DFT results

- Na₂Cu₂B₁₂O₂₁ (space group C2/c): r2SCAN+U E_form -2.47 eV/atom
- TlBa₃IrO₆ (space group R-3c): r2SCAN electron effective mass for density of states calculations 0.83 m0, CB effective density of states at 300 K 1.9e+19 cm⁻³, energy difference between the first and second conduction bands 0.12 eV, effective mass of a hole (m*h) 2.6 m0, hole DOS mass mdh 6.0 m0, Nv at 300 K 3.7e+20 cm⁻³
- LaCu₂AlGe (space group P4/nmm): r2SCAN magnitude of the Al quadrupole coupling constant 4.99 MHz, max. NQR freq. (Al) 1.50 MHz, zz component of the Ge electric-field-gradient tensor in its principal axis system 3.88 ×10²¹ V/m², quadrupole asymmetry parameter for germanium 0.00, magnitude of the Ge quadrupole coupling constant 18.4 MHz, max. NQR freq. (Ge) 3.07 MHz
- SrIr₆Si₄ (space group P-6m2): r2SCAN elastic constant C11 392 GPa, elastic constant C12 155 GPa, elastic constant C13 175 GPa, elastic constant C33 368 GPa, elastic constant C44 116 GPa